Simulation summary

ScZr3Zn8 intermetallic [R3m, #160] by r2SCAN → EFG tensor eigenvalue Vzz for Sc 0.00 ×10²¹ V/m²
Fe2Pt3Cu2 [Cmmm] by r2SCAN + SOC → magnetocrystalline anisotropy energy per unit volume 5.19 MJ/m³, E_MAE 1.5 meV per magnetic atom, μ₀H_K 15 T, κ (magnetic hardness) 2.84, upper limit of the energy product 161 kJ/m³, spin-only saturation magnetization μ₀M_s 0.90 T
SrGaGe3 (strontium gallium germanide) [P21/m, #11] by r2SCAN → atomic volume 23.9 A^3/atom
Y2CoB10 [Pbam] by r2SCAN → product of resistivity and electron mean free path along the least favourable axis 30.4 ×10⁻¹⁶ Ω m²
ZrGa3 intermetallic [I4/mmm, #139] by r2SCAN → PDOS(EF) of zirconium 4d orbitals per eV per atom of Zr 0.59, PDOS(EF) of gallium 4s orbitals per eV per atom of Ga 0.015, PDOS(EF) of gallium 4p orbitals per eV per atom of Ga 0.12
V2LuK2RbO8 [P-3m1, #164] by r2SCAN → abs(CQ) for K 0.501 MHz, highest zero-field quadrupole resonance frequency of the K nuclei 0.250 MHz, EFG tensor eigenvalue Vzz for Lu -3.28 ×10²¹ V/m², electric field gradient asymmetry η at the lutetium nucleus 0.00, abs(CQ) for Lu 276 MHz, highest zero-field quadrupole resonance frequency of the Lu nuclei 59.2 MHz
Mg3NiCl8 [R-3m] by r2SCAN+U+rVV10 shifted to the HSE06 gap → ordinary refractive index at 589 nm 1.78, n (E ∥ c, λ = 589 nm) 1.74
MgSn5Br12 (magnesium tin bromide) [C2/m, #12] by r2SCAN+rVV10 → dNN(Mg–Br) 2.70 Å, dNN(Sn–Br) 2.96 Å
V3Ni6Al intermetallic [P21/m, #11] by r2SCAN → electron occupation of the 3d subshell per vanadium atom 4.0, occupied V 3d band center relative to the Fermi level -2.14 eV, electron occupation of the 3d subshell per nickel atom 8.8, occupied Ni 3d band center relative to the Fermi level -2.35 eV, electron occupation of the 3p subshell per aluminum atom 2.6, occupied Al 3p band center relative to the Fermi level -4.33 eV
hafnium disulphide [R-3m, #166] by HSE06 → calculated bandgap 1.81 eV; vs measured: HfS2 (P-3m1): band gap = 1.9 eV
CsPbBrF2 [Cmcm] by r2SCAN → formation energy -2.32 eV/atom
YCuZrS4 [Imma] by r2SCAN → B/G 2.14, P-wave velocity VP 5.46 km s⁻¹, shear-wave speed cs 2.93 km s⁻¹, average sound velocity 3.27 km s⁻¹, Debye temperature 349 K, glass limit of κ_lat 0.81 W/mK
SnCs2IBr3 [I4mm, #107] by r2SCAN+rVV10 → average QTAIM atomic volume of Cs 41.8 Å^3, average QTAIM atomic volume of Sn 22.1 Å^3, average QTAIM atomic volume of I 60.0 Å^3, average QTAIM atomic volume of Br 41.7 Å^3
HfTa3V8 intermetallic [P3m1, #156] by r2SCAN → calculated band-gap energy (incl. SOC) 0.00 eV
C26H36MnN2O14 [P-1, #2] by r2SCAN+rVV10 → energy separation to the next valence band of the same spin 0.23 eV, energy separation between the spin-up and spin-down valence-band maxima 1.53 eV
ScAgGa4 intermetallic [Immm, #71] by r2SCAN → formation energy -0.26 eV/atom